DFT results

[rev-vdW-DF2] WMoO6 in Amm2, sheet, 2 layers: average nearest-neighbor distance = 1.810 angstrom, distance between the outermost atomic planes = 13.64 angstrom, mean interlayer distance = 7.253 angstrom